Simulation summary

orthorhombic Pmc2₁ MgZnO2 with W at 1.3×10²¹ cm⁻³ on 6.25% of Zn sites (ordered alloy, periodic array of neutral dopants, at the undoped r2SCAN lattice, site symmetry 1, no spin-orbit coupling) was studied in r²SCAN (remark: not checked against measurements; another form is close in energy, and other methods may prefer it), where its calculated mean energy of the second-lowest majority-spin W d gap level relative to the VBM equals 2.44 eV, its calculated bottom of the second-lowest majority-spin W d level in the gap (above the valence band edge) equals 2.43 eV, its calculated top of the second-lowest majority-spin W d level in the gap (above the valence band edge) equals 2.46 eV, its occupation of the second-lowest majority-spin W d level in the band gap equals 100 % and its share on W of the second-lowest majority-spin W d level in the gap equals 67 %. rutile GeO2 (P42/mnm) with W on 4.17% of the Ge sites (1.5×10²¹ cm⁻³) (periodic array of neutral dopants, at the undoped r2SCAN lattice, site symmetry mmm, no spin-orbit coupling) was studied in LAK on r2SCAN geometries (remark: not checked against measurements; another form is close in energy, and other methods may prefer it), where its calculated mean energy of the second-lowest majority-spin W d gap level relative to the VBM equals 2.83 eV, its calculated bottom of the second-lowest majority-spin W d level in the gap (above the valence band edge) equals 2.80 eV, its calculated top of the second-lowest majority-spin W d level in the gap (above the valence band edge) equals 2.87 eV, its occupation of the second-lowest majority-spin W d level in the band gap equals 100 % and its share on W of the second-lowest majority-spin W d level in the gap equals 70 %.